DFT results

With HSE06 ΔSCF on r2SCAN+rVV10 geometries, we obtain for a C atom (in C3H8HfN; bonded to 3 H and C) of the adsorbed product of the step O-H* + (O)2Hf(NEtMe)2* → (O)3Hf(NEtMe)* + HNEtMe (earlier: Hf(NEtMe)4 binds at O-H and loses NEtMe as HNEtMe, then the grafted group loses NEtMe as HNEtMe to another O-H) on amorphous SiO2 surface with OH at an areal density of 4.1 nm⁻² (adsorption density 0.69 nm⁻²) (remark: its lab check passed, but had no case like this; one small patch, and a learned potential made the glass; the surface is metastable, as it has a lower form; the product may have lower forms) a binding energy Eb of the carbon 1s level with respect to the vacuum level of the surface without adsorbates (calibrated to one measured line) of 290.46 eV.